Simulation summary

r2SCAN run on Hf₂CoNi₃Si₄ (C222) finished: energy of formation = -0.76 eV per atom
PET-OMat-S (machine-learned potential) run on AgPdAl2 (Fm-3m) finished: energy of formation = -0.44 eV per atom